NaSb(001) surface (No. 14), thickness t = 16.4 Å; PBEsol; ionization energy 3.4 eV
MgSn2O4 (No. 74), neutral O monovacancy (3-fold site), 28 atoms per supercell, pure elements as reference; PBEsol (remark: doubtful: it includes the strain energy of another functional's geometry); defect formation enthalpy ΔHf 3.4 eV